| crystal | symmetry | functional | remark | onset of direct absorption at 1 per μm [eV] | theoretical onset above band gap [eV] | onset of direct absorption at 10 per μm [eV] | direct absorption at 589 nm [per μm] | efficiency of an ideal solar cell 0.5 μm thick by direct absorption [%] |
|---|---|---|---|---|---|---|---|---|
| C3H6N6O | P2_1/c | r²SCAN+rVV10 shifted to the HSE06 gap | - | 4.45 | 0.10 | 4.86 | 0.00 | 0.0 |
| Y3IrO6 | R-3 | r²SCAN shifted to the HSE06 gap | - | 3.99 | 0.14 | 4.98 | 0.00 | 0.0 |
| Cs2RbMn2F7 | I4/mmm | r²SCAN+U shifted to the HSE06 gap | - | 6.52 | 1.18 | 7.64 | 0.00 | 0.0 |
| Ag2VO2(AsO4) | P-1 | r²SCAN shifted to the HSE06 gap | - | 2.96 | 0.05 | 3.59 | 0.00 | 4.8 |
| Ba2PrPaS6 | P2_1/c | r²SCAN+rVV10 shifted to the HSE06 gap | 4f levels left out | 3.21 | 0.06 | 3.35 | 0.00 | 2.8 |
| ScNpZrO6 | P4_2nm | r²SCAN shifted to the HSE06 gap | - | 3.37 | 0.21 | 3.84 | 0.00 | 1.4 |
| Sr3Si2B6O16 | P-1 | r²SCAN shifted to the HSE06 gap | - | 8.25 | 0.59 | 8.86 | 0.00 | 0.0 |
| KBaFeF6 | P312 | r²SCAN+U shifted to the HSE06 gap | - | 5.48 | 0.01 | 6.47 | 0.00 | 0.0 |
| LiCuF2 | R-3m | r²SCAN shifted to the HSE06 gap | - | 4.82 | 1.21 | 4.86 | 0.00 | 0.0 |
| C5H12AlN | P21/c | r²SCAN+rVV10 shifted to the HSE06 gap | - | 6.60 | 0.28 | 7.14 | 0.00 | 0.0 |
| Rb2SiOSe2 | C2/m | r²SCAN+rVV10 shifted to the HSE06 gap | - | 4.07 | 0.26 | 4.67 | 0.00 | 0.0 |
| C4H2O3 | P2_12_12_1 | r²SCAN+rVV10 shifted to the HSE06 gap | - | 4.53 | 0.20 | 5.01 | 0.00 | 0.0 |